Simulation summary

With PBEsol+DMFT, we obtain for CoMn5 [P-62m, no. 189] a largest local d moment surviving at long times in the paramagnet of 0.434 μB, a largest equal-time local magnetic moment of any d shell of 2.076 μB and a m*/m_band of 1.528.